Simulation summary

| Compound | System | Method | Result |
|---|---|---|---|
| gaseous Zn(OAc)2 | name: bis(acetato)zinc | ωB97M-V without VV10//ωB97X-D3(BJ) | dipole moment 0.12 D |
| an isolated pair of neutral Mg and Sn atoms | lowest electronic state found, positive if the Sn end is positive | scalar-relativistic r²SCAN | dipole moment (1.1 Å apart) -0.96 D; dipole moment (1.2 Å apart) -1.19 D; dipole moment (1.3 Å apart) -1.41 D; dipole moment (1.4 Å apart) -0.55 D; dipole moment (1.5 Å apart) -0.80 D; dipole moment (1.6 Å apart) -1.09 D |